| Compound | Symmetry | System | Functional | Remark | Vacuum work function [eV] | experimental value |
|---|---|---|---|---|---|---|
| Co (cobalt metal) | P6_3/mmc, No. 194 | (3-1-20) facet, unreconstructed, terrace ending in a close pair of planes, vicinal to (10-10), lowest-energy edge termination in PBEsol, whose least coordinated atom is Co with 7 neighbours | DFT-PBEsol | not checked against measurements | 4.58 | Co (hcp, P63/mmc): work function 5 eV |